* Tb2CdGe2 (space group P4/mbm), (201)-oriented surface: r2SCAN workfunction 3.8 eV
* cubic perovskite SrCoO3 (space group Pm-3m), (110) surface: r2SCAN workfunction 5.8 eV
* L12 Fe3Al, (111)-oriented surface: r2SCAN workfunction 4.8 eV
* Cu2V6O15 (space group C2/m), (201)-oriented surface: r2SCAN workfunction 5.2 eV
* Mn2Ga3 (space group P4/mmm), (001) surface: r2SCAN workfunction 4.7 eV
* AlTiMo3N6 (space group P6322), (11-22) surface: PBEsol workfunction 4.5 eV
* Sr3Co2Ni4P6 (space group Immm), (130)-oriented surface: r2SCAN workfunction 3.7 eV
* TiW2Fe (space group Fm-3m), (211)-oriented surface: r2SCAN workfunction 3.9 eV
* Ti2Cu3Al (space group P63/mmc), (11-22) surface: r2SCAN workfunction 4.2 eV
* Zr3Os3Si2B (space group P-62m), (10-10)-oriented surface: r2SCAN workfunction 4.1 eV
* Ta3W (space group Pm-3n), (210)-oriented surface: r2SCAN workfunction 4.1 eV
* MnCoSi (space group P-62m), (10-11)-oriented surface: r2SCAN workfunction 4.2 eV
* NbMn2AlC2 (space group P63/mmc), (10-10)-oriented surface: PBEsol workfunction 4.2 eV
* HfMnGe (space group Pnma), (210)-oriented surface: r2SCAN workfunction 4.4 eV
* MnBi2 (space group P-3m1), (0001) surface: r2SCAN+rVV10 workfunction 4.6 eV
* MgCo2Ge2 (space group I4/mmm), (114)-oriented surface, NM calculation: r2SCAN workfunction 4.1 eV
* NbTc2 (space group I4/mmm), (102)-oriented surface: r2SCAN workfunction 4.5 eV
* AcFeNi2 (space group R-3m), (10-14)-oriented surface: PBEsol workfunction 3.4 eV
* ScTi4Mn2 (space group I4/mmm), (110) surface: r2SCAN workfunction 4.1 eV
* TcNi2B2 (space group C2/m), (001)-oriented surface, NM calculation: r2SCAN workfunction 5.2 eV
* Ba3Sn4Ge2 (space group P-3m1), (01-13)-oriented surface: r2SCAN workfunction 3.5 eV
* Sc3Co4Pd2In3 (space group P-3m1), (11-20)-oriented surface: r2SCAN workfunction 4.1 eV
* Fe7CoRh6 (space group P4/mmm), (107)-oriented surface: r2SCAN workfunction 4.8 eV
* MoFe3Al6Si2 (space group P4/nmm), (001)-oriented surface: PBEsol workfunction 3.3 eV